Computed values

Task: estimate the LDA result for a freestanding sheet of Nb3S3TeSe2 (remark: doubtful: the average over energy may be far from the value at the Fermi level itself, and can even change the other way).
Answer: electronic density of states near the Fermi level (within about 0.4 eV) 0.716 states/eV per atom

Q: What does r2SCAN give for a neutral vacancy on the Ga sublattice (site 6 of 6) in Ga6N5P in P3m1 (36 atoms/cell)?
A: The electronic density of states near the Fermi level (within about 0.4 eV) is 0.196 states/eV per atom.